First-principles data

Ba3GeO5 (P-43m) by GGA-PBEsol (remark: without LO-TO splitting) -> highest phonon wavenumber at q = 0 (without LO–TO splitting) 718 cm^-1
IrAu7 (Fm-3m) by MACE-MPA-0 (machine-learned potential) (remark: without LO-TO splitting) -> highest phonon wavenumber at q = 0 (without LO–TO splitting) 147 cm^-1
Fe3As (Pm-3m) by HSE (remark: without LO-TO splitting) -> highest phonon wavenumber at q = 0 (without LO–TO splitting) 283 cm^-1
CdBaO2 (P4/mmm) by MACE-MPA-0 (machine-learned potential) (remark: without LO-TO splitting) -> highest phonon wavenumber at q = 0 (without LO–TO splitting) 358 cm^-1
InZnTi (P6_3/mmc) by LDA (remark: without LO-TO splitting) -> highest phonon wavenumber at q = 0 (without LO–TO splitting) 234 cm^-1
Ag2CuGeSe4 (I-4) by SevenNet-l3i5 (machine-learned potential) (remark: without LO-TO splitting) -> highest phonon wavenumber at q = 0 (without LO–TO splitting) 232 cm^-1
GePb2C2Sn (I-4m2) by PET-OMat-S (machine-learned potential) (remark: without LO-TO splitting) -> highest phonon wavenumber at q = 0 (without LO–TO splitting) 538 cm^-1
MgCs2ClI3 (Immm) by GGA-PBEsol (remark: without LO-TO splitting) -> highest phonon wavenumber at q = 0 (without LO–TO splitting) 212 cm^-1